Crystal  Case  Theory  Remark  G_ads (harmonic), 10 Pa, 200 °C [eV]  G_ads (harmonic), 10 Pa, 300 °C [eV]  G_ads (harmonic), 10 Pa, 400 °C [eV]
Al(CH3CH(CH2)CH3)2(iPr-amd) adsorbed on Al-terminated Ni2Al3(10-11)  iPr-amd: N,N'-diisopropylacetamidinate  r2SCAN+rVV10//rev-vdW-DF2  the same calculation in rev-vdW-DF2 missed its lab check on binding energies; some starts fell apart, so it may be short-lived  -0.01  0.36  0.72